First-principles data

According to r2SCAN, harmonic, LaNiGe3 [Cmmm] has a r2SCAN-calculated lowest optical vibrational frequency at Γ (minus sign for imaginary modes) of 16 1/cm, a maximum Γ-point phonon frequency ω_max (r²SCAN, no non-analytic term correction) of 279 1/cm, a lowest wavenumber of the cell-doubling phonons calculated with r2SCAN (negative if imaginary) of 12 1/cm, a softest unstable phonon frequency calculated with the r2SCAN functional (negative, or 0 if there is none) of 0 1/cm, a phonon cutoff frequency from r2SCAN of 279 1/cm and an average phonon frequency (r2SCAN) of 153 1/cm.

At the r2SCAN+rVV10 level, ordered Mg₀.₅Cd₀.₅Te₀.₇₅Se₀.₂₅ [C2] shows a shear modulus of 14 GPa and an E-modulus of 38 GPa.